When the Sc_{Ga}–Nᵢ center in GaN (charge 0, spin 1/2, about C1 symmetry, nucleus: Ga with 4 N at 1.91 to 1.96 Å, 4.39 Å from the atom with the most spin) is calculated with DD-PBE0 on HSE06 geometries, the nuclear quadrupole coupling constant (NQCC) of gallium-69 is 7.46 MHz and the Voronoi spin population of the atom is 0.002 electrons. We ran HSE06 on the V_{O}–V_{O} center in monoclinic Ga₂O₃ (charge +1, spin 1/2, on the O site with 3 Ga at a mean 1.91 Å and the O site with 3 Ga at a mean 1.87 Å, about C1 symmetry, nucleus: Ga with 5 O at 1.90 to 2.03 Å, 3.57 Å from the atom with the most spin) (remark: this charge is never the stable one) and found that its nuclear quadrupole coupling constant (NQCC) of gallium-69 is 30.0 MHz, its η_EFG is 0.22, its Voronoi spin population of the atom is 0.095 electrons, its site-projected net spin of s character (PAW sphere) is 0.010 electrons, its p-orbital spin population in the atom's PAW sphere is 0.013 electrons and its d contribution to the site's PAW-sphere spin magnetisation is 0.006 electrons.